Computed values

According to Boltzmann equation in PBEsol, AgSe2Y (P3m1, no. 156) has an average lattice thermal conductivity at 300 K from the Boltzmann transport equation (PBEsol) of 1.02 W m⁻¹ K⁻¹.